{"formula": "Te2O3F2", "sg": "P-1", "case": "-1% biaxial strain in the (001) plane", "xc": "r²SCAN+D3(BJ)", "lowest optical-branch frequency at the BZ center (negative for an imaginary mode) [cm^-1]": 77.90}
{"formula": "uzonite (As₄S₅)", "xc": "r²SCAN+D3(BJ)", "remark": "without LO-TO splitting", "highest Γ-point phonon frequency [cm^-1]": 382}
{"formula": "InAl2NP2", "sg": "Imm2", "xc": "hybrid DFT (HSE06)", "calculated Eg [eV]": 1.77}
{"formula": "ZnAgAl₂", "sg": "No. 123", "xc": "v2-sregTM", "N(E) within ~0.2 eV of EF [states/eV per atom]": 0.333}
{"formula": "Sr₂AuP", "sg": "No. 225", "xc": "DFT (LDA)", "remark": "doubtful", "average high-frequency dielectric constant": 24.63, "directionally averaged long-wavelength refractive index": 4.963}
{"formula": "As4Se4Br3Cl", "sg": "Cm", "xc": "PET-MAD-S 1.6+D3(BJ) (machine-learned potential)", "formation energy per atom [eV/atom]": -0.40}
{"formula": "KTlBa₂Br₆", "sg": "No. 146", "xc": "hybrid DFT (HSE06)", "volumetric mass density [g cm⁻³]": 3.795, "⟨dNN⟩ [Å]": 3.233, "lattice parameter a [Å]": 8.345, "c [Å]": 21.72, "⟨d⟩ from the Ba site to its 6 NNs [Å]": 3.228}
{"formula": "Mn₂As", "sg": "No. 129", "case": "fixed Mn₂Sb cell", "xc": "DFT (PBEsol)", "remark": "without LO-TO splitting", "highest Γ-point phonon frequency [cm^-1]": 255}
{"formula": "CuB2O4", "sg": "C2/c", "xc": "SCAN", "remark": "not the ground state; doubtful: it includes the strain energy of another functional's geometry", "formation energy per atom [eV/atom]": -2.09}
{"formula": "Mg₃Cd₂HgS₆", "sg": "No. 156", "xc": "MVS", "reciprocal of the direction-averaged inverse hole effective mass [m0]": 0.621}
{"formula": "SrMg2As2", "sg": "I4/mmm", "xc": "BEEF-vdW", "volume per atom [A^3/atom]": 25.1}
{"formula": "LaAuGa₆", "sg": "No. 123", "case": "P = 15 GPa", "xc": "r²SCAN+SOC", "volume per atom [A^3/atom]": 17.2}
{"formula": "MgLiCuZn", "sg": "No. 216", "xc": "PET-MAD-S 1.6 (machine-learned potential)", "elastic modulus C11 [GPa]": 50.67, "elastic modulus C12 [GPa]": 52.54, "elastic modulus C44 [GPa]": 40.35}
{"formula": "Cs₂TeCl₄Br₂", "sg": "No. 139", "xc": "DFT (PBEsol)", "remark": "without LO-TO splitting", "highest Γ-point phonon frequency [cm^-1]": 263}
{"formula": "CaIn3Zn", "sg": "I4mm", "xc": "DFT (r2SCAN)", "formation energy per atom [eV/atom]": -0.34}
{"formula": "HfZrPtSe₆", "sg": "No. 8", "xc": "r²SCAN+rVV10", "remark": "doubtful", "effective mass of electrons [m0]": 1.12}
{"formula": "MoInZn2", "sg": "P4/mmm", "xc": "DFT (PBEsol)", "ρ0 × λ (∥ c) [10⁻¹⁶ Ω m²]": 11.05}
{"formula": "Ta₂WO₈", "sg": "No. 8", "xc": "DFT (PBEsol)", "lowest optical-branch frequency at the BZ center (negative for an imaginary mode) [cm^-1]": -159.7}
{"formula": "SrPbAs", "sg": "No. 63", "xc": "hybrid DFT (HSE06)", "remark": "doubtful: it includes the strain energy of another functional's geometry", "formation energy per atom [eV/atom]": -0.59}
{"formula": "MgZrN₂", "sg": "No. 141", "case": "-1% equibiaxial strain in (001)", "xc": "hybrid DFT (HSE06)", "calculated direct gap Eg,dir [eV]": 1.653}
{"formula": "Ti3GaB", "sg": "Pm-3m", "xc": "HSE12", "volume per atom [A^3/atom]": 14.9}
{"formula": "Sr₂HfO₄", "sg": "No. 55", "xc": "DFT (PBEsol)", "volume per atom [A^3/atom]": 14.6}
{"formula": "Ag2SnSTe2", "sg": "Cmc21", "xc": "PET-OMat-S (machine-learned potential)", "lowest optical-branch frequency at the BZ center (negative for an imaginary mode) [cm^-1]": 22.66, "direction-averaged lattice contribution to the thermal conductivity at 300 K [W/mK]": 0.664, "average κL at 300 K (isotopically pure) [W/mK]": 0.666}
{"formula": "Hf2Mn", "sg": "I4/mmm", "xc": "DFT (r2SCAN)", "volume per atom [A^3/atom]": 17.8}